DFT results

r2SCAN+rVV10 run on Zn4Te3S (space group I-42m, No. 121) finished: formation energy = -0.61 eV/atom
DFT (r2SCAN) run on Li3BiF6 (space group P21/m) finished: formation energy = -2.88 eV/atom